Calculated properties

amorphous Ga-Zn oxide (Ga:Zn = 5:1), Ga atom (with a share of the trapped electrons; neighbours O at 1.97, 1.98, 1.99 and 2.05 Å; nearest metal Ga at 2.64 Å; 1.64 Å from the defect) at an O vacancy (charge 0; the missing O was bonded to 3 Ga; nearest metals Ga at 1.6 Å, Ga at 1.6 Å, Ga at 2.3 Å, Ga at 3.3 Å and Ga at 3.7 Å)
functional: HSE06 ΔSCF on r2SCAN geometries
remark: not checked against measurements; a learned potential made the glass
Ga 2p binding energy relative to the average for gallium in the defect-free film: -0.09 eV

bare Mo(110), C atom (bonded to H, N and C) of intact adsorbed pyridine, coverage 0.89 per nm²
functional: r2SCAN+rVV10
internuclear distance of the carbon-hydrogen bond: 1.09 Å
internuclear distance of the carbon-nitrogen bond: 1.38 Å
internuclear distance of the carbon-carbon bond: 1.44 Å
vertical distance above the highest heavy atom of the adsorbate-free surface: 2.2 Å

gas-phase protolysis Ru(EtCp)(dmpd) + HCl → Ru(EtCp)Cl + Hdmpd, Hdmpd: 2,4-dimethyl-1,3-pentadiene, dmpd: 2,4-dimethylpentadienyl
functional: PW6B95-D3(BJ)//ωB97X-D3(BJ)
remark: the same calculation in ωB97M-V missed its lab check on activation energies
298 K enthalpy of the transition structure for elementary step 1 of 2 on the singlet PES relative to infinitely separated reactants: 19.0 kJ mol⁻¹

the gas-phase reaction Sr(acac)2 + H2O → Sr(OH)(acac) + Hacac, acac: acetylacetonato
functional: PBE0-D3(BJ)
remark: not checked against measurements
molar enthalpy of reaction, Δ_rH_m, at 298 K: 121.3 kJ mol⁻¹
ΔrS(298 K, 1 bar): 52 J/(mol K)

reaction Mo(N(CH3)2)3N* + H* → Mo(N(CH3)2)2N* + HN(CH3)2* on Mo/N-terminated β-Mo2N(001)
functional: r2SCAN+rVV10//rev-vdW-DF2
remark: the same calculation in rev-vdW-DF2 missed its lab check
E_a relative to separately adsorbed reactants: 1.57 eV

GaCl3 on clean Co(0001), coverage 1.19 per nm², reacted: split into GaCl (on Co) and 2 × Cl (on Co), 2 Ga-Cl bonds opened
functional: r2SCAN+rVV10
remark: this method missed its lab check; counts from the monomer, though the vapour can be largely dimers; other products may be lower
energy of reactive adsorption from the gas phase, negative for exothermic adsorption: -3.69 eV

SiH4_ad → SiH3_ad + H_ad on RhSi(011) (MnP-type, Si-terminated, axes b < a < c)
functional: harmonic transition-state theory on r2SCAN+rVV10//rev-vdW-DF2
remark: the same calculation in rev-vdW-DF2 missed its lab check on barriers
200 °C forward rate constant, log10(k/s⁻¹): 11.8
300 °C forward rate constant, log10(k/s⁻¹): 12.0
400 °C forward rate constant, log10(k/s⁻¹): 12.2
lg(k_rev/s⁻¹) at 300 °C, site-normalised, unit coverages: 2.9
log10 of the probability of reaction per surface impingement from the gas at 300 °C: 0.0

beryllium–iron neutral-atom pair in isolation, lowest-energy electronic solution found, head-on encounter, energy as E_CM
functional: scalar-relativistic PBE0
remark: not checked against measurements
closest-approach distance at 1000 eV: 0.2884 Å
closest-approach distance at 3000 eV: 0.1729 Å

gaseous CuI2, name: copper diiodide
functional: binary-encounter-Bethe (BEB) theory on Hartree-Fock orbitals with an ωB97M-V threshold
remark: not checked against measurements; its ionization threshold is unsure; Hartree-Fock's electronic state may differ from DFT's
Maxwellian EII rate coefficient at kT_e = 2 eV: 9.1e-16 m³/s
Maxwellian EII rate coefficient at kT_e = 3 eV: 5.5e-15 m³/s
Maxwellian EII rate coefficient at kT_e = 5 eV: 2.7e-14 m³/s
Maxwellian EII rate coefficient at kT_e = 10 eV: 1.1e-13 m³/s

perovskite compound PbTiO3, P4mm phase, (001) film, biaxial strain of -3%, a ≤ b in pseudocubic notation
functional: LDA
remark: not checked against measurements; functionals give different forms of the perovskite cell
mean Ti polar displacement along the a axis: 0.000 Å
average b-axis polar displacement of titanium atoms: 0.000 Å
mean Ti polar displacement ⟨u_c⟩: 0.355 Å

gas-phase ion-pair formation e⁻ + Rh(iPr-amd)(CO) → Rh(CO)⁻ + iPr-amd⁺ (rearranged) + e⁻, iPr-amd: N,N'-diisopropylacetamidinato
functional: PBE0-D3(BJ)//ωB97X-D3(BJ)
remark: not checked against measurements
thermodynamic threshold (T = 0 K): 7.63 eV

(101)-oriented α-cristobalite SiO2 with single ≡Si–OH groups at a surface concentration of 4.9 nm⁻², reaction O-H* + RuO4 → O-RuO3(OH)*, 1.63 nm² surface unit cell
functional: optB88-vdW//r2SCAN+rVV10
remark: r2SCAN+rVV10 missed its lab check on barriers
ΔE‡ (from the adsorbed state): 1.26 eV
transition-state energy relative to the separated reactants: 0.78 eV

gas-phase fragmentation of the SnCl(NH2)⁻ anion to Cl⁻ and neutral Sn(NH2)
functional: ωB97M-V//ωB97X-D3(BJ)
remark: not checked against measurements
energy change on dissociation at 0 K: 1.37 eV

gaseous InF2I, name: difluoroiodoindium
functional: ωB97M-V//ωB97X-D3(BJ)
remark: not checked against measurements; probably a little low, as the bonds to iodine come out too short
VEA: 1.22 eV
first VDE of the corresponding monoanion: 3.34 eV

aqueous oxidation of the Si-Si bond of SiH(SiH3)2-SiH3 (a cluster model of silicon) by H2O2 with H3O⁺, concerted oxidation pathway, 3 extra explicit waters, 1 mol L⁻¹ pre-associated etchant
functional: PBE0-D3(BJ)/SMD//B3LYP-D4
remark: this method missed its lab check
Gibbs free energy barrier at 25 °C (largest rise from the reactants or any preceding minimum): 125.0 kJ mol⁻¹
log₁₀(k_TST/s⁻¹) per bond (25 °C, [preassociated etchant] = 1 M): -9.1

reaction of HF with Si(OH)(AsH2)(SiH3)2 in water to give SiF(OH)(AsH2)(SiH3) and SiH4, pure water as a continuum only, non-dissociated solutes at 1 mol/L
functional: LC-ωPBE-D3(BJ)/SMD//B3LYP-D4
remark: checked against only a few measurements; the continuum hydrates HF too weakly
Gibbs free energy of reaction at 25 °C: -123.8 kJ mol⁻¹